Computed values

Compound  Symmetry  System  Method  Remark  Result
monoclinic HfO2  P21/c  Ca on Hf's site next to Nb on Hf's site, charge -2, spin 1/2, about C1 symmetry, nucleus: O with 1 Nb at 2.03 Å and 2 Hf at 2.06 to 2.11 Å, 2.03 Å from the atom with the most spin  HSE06  the sign means little, as η is near 1  nuclear quadrupole coupling constant of ¹⁷O 1.63 MHz; η_EFG 0.97
alpha-Al₂O₃  R3̄c  Ga atom occupying an Al lattice site next to a vacancy on the O sublattice, charge -1, spin 1/2, about C1 symmetry, nucleus: O with 3 Al at 1.75 to 1.85 Å, 2.56 Å from the atom with the most spin  r²SCAN on HSE06 geometries  -  nuclear quadrupole coupling constant of ¹⁷O 2.96 MHz; integrated spin magnetization in the atom's Voronoi volume 0.082 electrons